- H_i in a-In-Ga-Sn-O (In:Ga:Sn = 4:1:1): HSE06 (remark: a learned potential made the glass; not checked against measurements; the RPA puts such levels lower in energy; some of its traps are shallow in r2SCAN, and may ionise in a larger cell) standard deviation over sites of the transition level (+1/-1) 0.31 eV, standard deviation over sites of the transition level (+1/-1, after any downhill hop at each charge) 0.29 eV
- an O vacancy holding one H in amorphous In-Ga-Zn oxide (In:Ga:Zn = 1:1:4): HSE06 (relaxed in HSE06) (remark: a learned potential made the glass; not checked against measurements; the RPA puts such levels lower in energy; some of its traps are shallow in r2SCAN, and may ionise in a larger cell; at some sites another trap is over 1 eV lower) standard deviation over sites of the transition level (+1/-1, after any downhill hop at each charge) 0.20 eV
- interstitial H in amorphous In-W oxide (In:W = 14:1): HISS (remark: a learned potential made the glass; not checked against measurements; single trapped electrons weren't searched, and may be lower in hybrids) standard deviation over sites of the transition level (+1/-1, counting only the hydride at -1) 0.19 eV
- H_i in a-In-W-Zn-O (In:W:Zn = 3:1:2): HSE06 (relaxed in HSE06) (remark: a learned potential made the glass; not checked against measurements; the RPA puts such levels lower in energy; single trapped electrons weren't searched, and may be lower in hybrids) standard deviation over sites of the transition level (+1/-1) 0.24 eV, standard deviation over sites of the transition level (+1/-1, after any downhill hop at each charge) 0.25 eV, standard deviation over sites of the transition level (+1/-1, counting only the hydride at -1) 0.23 eV
- a-In-W-O (In:W = 5:1) containing an H_i defect: HSE06 (relaxed in HSE06) (remark: a learned potential made the glass; not checked against measurements; the RPA puts such levels lower in energy; single trapped electrons weren't searched, and may be lower in hybrids) standard deviation over sites of the transition level (+1/-1) 0.18 eV, standard deviation over sites of the transition level (+1/-1, after any downhill hop at each charge) 0.18 eV, standard deviation over sites of the transition level (+1/-1, counting only the hydride at -1) 0.19 eV
- oxygen vacancy (V_O) in amorphous gallium tin oxide with Ga:Sn = 1:1: HISS (remark: a learned potential made the glass; not checked against measurements; some of its traps are shallow in r2SCAN, and may ionise in a larger cell; at some sites another trap is over 1 eV lower) standard deviation over sites of the transition level (+2/0) 0.61 eV, standard deviation over sites of the transition level (+2/0, after any downhill hop at each charge) 0.65 eV, standard deviation over sites of the transition level (+2/0, with both charges kept at one site) 0.50 eV
- Cl_O defect in a-Ga-Zn-O (Ga/Zn = 1/1): HSE06 (remark: a learned potential made the glass; not checked against measurements; some of its traps are shallow in r2SCAN, and may ionise in a larger cell) standard deviation over sites of the transition level (+1/-1) 0.22 eV
- Cl_O defect in a-Ga-Zn-O (Ga/Zn = 5/1): HSE06 (relaxed in HSE06) (remark: a learned potential made the glass; not checked against measurements) standard deviation over sites of the transition level (+1/-1) 0.36 eV
- F_O defect in a-In-Zn-O (In/Zn = 1/3): DD-PBE0 (remark: a learned potential made the glass; not checked against measurements; some sites trap no further electrons; some of its traps are shallow in r2SCAN, and may ionise in a larger cell) standard deviation over sites of the transition level (+1/-1) 0.38 eV
- interstitial H in amorphous In-Sn-Zn oxide (In:Sn:Zn = 1:1:1): HSE06 (remark: a learned potential made the glass; not checked against measurements; the RPA puts such levels lower in energy; some of its traps are shallow in r2SCAN, and may ionise in a larger cell) standard deviation over sites of the transition level (+1/-1) 0.25 eV, standard deviation over sites of the transition level (+1/-1, after any downhill hop at each charge) 0.27 eV
- O vacancy in amorphous In2O3 (in cells of 150 atoms): HSE06 (remark: a learned potential made the glass; not checked against measurements; the RPA puts such levels lower in energy; leaves out sites that trap nothing; some of its traps are shallow in r2SCAN, and may ionise in a larger cell) standard deviation over sites of the transition level (+2/0) 0.29 eV, standard deviation over sites of the transition level (+2/0, after any downhill hop at each charge) 0.17 eV